IrY2B10 in Pbam, No. 55
functional: r2SCAN
imaginary dielectric function ε_2 (interband only) at 0.5 eV: 13
imaginary dielectric function ε_2 (interband only) at 0.75 eV: 8.7
imaginary dielectric function ε_2 (interband only) at 1 eV: 8.8
imaginary dielectric function ε_2 (interband only) at 1.25 eV: 8.9
imaginary dielectric function ε_2 (interband only) at 1.5 eV: 9.7
imaginary dielectric function ε_2 (interband only) at 2 eV: 9.2

NbFeN in P4/nmm, No. 129
functional: r2SCAN
imaginary dielectric function ε_2 (interband only) at 0.5 eV: 32
imaginary dielectric function ε_2 (interband only) at 0.75 eV: 25
imaginary dielectric function ε_2 (interband only) at 1 eV: 19
imaginary dielectric function ε_2 (interband only) at 1.25 eV: 20
imaginary dielectric function ε_2 (interband only) at 1.5 eV: 25
imaginary dielectric function ε_2 (interband only) at 2 eV: 18

Ca2Ge2Bi in P4/mbm, No. 127
functional: r2SCAN+rVV10
imaginary dielectric function ε_2 (interband only) at 0.5 eV: 27
imaginary dielectric function ε_2 (interband only) at 0.75 eV: 16
imaginary dielectric function ε_2 (interband only) at 1 eV: 17
imaginary dielectric function ε_2 (interband only) at 1.25 eV: 22
imaginary dielectric function ε_2 (interband only) at 1.5 eV: 28
imaginary dielectric function ε_2 (interband only) at 2 eV: 25

SnZnCo2 in Fm-3m, No. 225
functional: r2SCAN
imaginary dielectric function ε_2 (interband only) at 0.5 eV: 21
imaginary dielectric function ε_2 (interband only) at 0.75 eV: 22
imaginary dielectric function ε_2 (interband only) at 1 eV: 22
imaginary dielectric function ε_2 (interband only) at 1.25 eV: 20
imaginary dielectric function ε_2 (interband only) at 1.5 eV: 18
imaginary dielectric function ε_2 (interband only) at 2 eV: 15

Ra2ScReO6 in Fm-3m
functional: r2SCAN
imaginary dielectric function ε_2 (interband only) at 3 eV: 0.95
imaginary dielectric function ε_2 (interband only) at 5 eV: 2.5

In3Au2Sr2 in C2/m, No. 12
functional: r2SCAN
imaginary dielectric function ε_2 (interband only) at 0.5 eV: 88
imaginary dielectric function ε_2 (interband only) at 0.75 eV: 57
imaginary dielectric function ε_2 (interband only) at 1 eV: 38
imaginary dielectric function ε_2 (interband only) at 1.25 eV: 32
imaginary dielectric function ε_2 (interband only) at 1.5 eV: 23
imaginary dielectric function ε_2 (interband only) at 2 eV: 15

Au6AgMg5 in Immm, No. 71
functional: r2SCAN
imaginary dielectric function ε_2 (interband only) at 3 eV: 2.8
imaginary dielectric function ε_2 (interband only) at 5 eV: 2.9

Ga2Au2HfLa in P-6m2, No. 187
functional: r2SCAN
imaginary dielectric function ε_2 (interband only) at 3 eV: 14
imaginary dielectric function ε_2 (interband only) at 5 eV: 8.8

PtRh3Y2Si4 in P-4m2, No. 115
functional: r2SCAN
imaginary dielectric function ε_2 (interband only) at 0.5 eV: 73
imaginary dielectric function ε_2 (interband only) at 0.75 eV: 59
imaginary dielectric function ε_2 (interband only) at 1 eV: 38
imaginary dielectric function ε_2 (interband only) at 1.25 eV: 24
imaginary dielectric function ε_2 (interband only) at 1.5 eV: 17
imaginary dielectric function ε_2 (interband only) at 2 eV: 13

Ga3AuLa in Cmcm, No. 63
functional: r2SCAN
imaginary dielectric function ε_2 (interband only) at 3 eV: 18
imaginary dielectric function ε_2 (interband only) at 5 eV: 6.7

IrZnB in P21/m
functional: r2SCAN
imaginary dielectric function ε_2 (interband only) at 0.5 eV: 9.5
imaginary dielectric function ε_2 (interband only) at 0.75 eV: 8.9
imaginary dielectric function ε_2 (interband only) at 1 eV: 11
imaginary dielectric function ε_2 (interband only) at 1.25 eV: 12
imaginary dielectric function ε_2 (interband only) at 1.5 eV: 15
imaginary dielectric function ε_2 (interband only) at 2 eV: 19

Y6Si2SeS3 in C2/m, No. 12
functional: r2SCAN
imaginary dielectric function ε_2 (interband only) at 0.5 eV: 9.1
imaginary dielectric function ε_2 (interband only) at 0.75 eV: 8.5
imaginary dielectric function ε_2 (interband only) at 1 eV: 5.8
imaginary dielectric function ε_2 (interband only) at 1.25 eV: 6.2
imaginary dielectric function ε_2 (interband only) at 1.5 eV: 8.1
imaginary dielectric function ε_2 (interband only) at 2 eV: 8.1

Ni2Mg5Y4 in P2/m, No. 10
functional: r2SCAN
imaginary dielectric function ε_2 (interband only) at 0.5 eV: 90
imaginary dielectric function ε_2 (interband only) at 0.75 eV: 59
imaginary dielectric function ε_2 (interband only) at 1 eV: 35
imaginary dielectric function ε_2 (interband only) at 1.25 eV: 22
imaginary dielectric function ε_2 (interband only) at 1.5 eV: 17
imaginary dielectric function ε_2 (interband only) at 2 eV: 12

AlCuNi3Y in P2/m, No. 10
functional: r2SCAN
imaginary dielectric function ε_2 (interband only) at 3 eV: 9.6
imaginary dielectric function ε_2 (interband only) at 5 eV: 5.8

Au4Ba2Ge3Sb in P-4m2, No. 115
functional: r2SCAN
imaginary dielectric function ε_2 (interband only) at 3 eV: 12
imaginary dielectric function ε_2 (interband only) at 5 eV: 7.6

Co3Fe5 in Pmmm, No. 47
functional: r2SCAN
imaginary dielectric function ε_2 (interband only) at 0.5 eV: 20
imaginary dielectric function ε_2 (interband only) at 0.75 eV: 32
imaginary dielectric function ε_2 (interband only) at 1 eV: 30
imaginary dielectric function ε_2 (interband only) at 1.25 eV: 22
imaginary dielectric function ε_2 (interband only) at 1.5 eV: 20
imaginary dielectric function ε_2 (interband only) at 2 eV: 19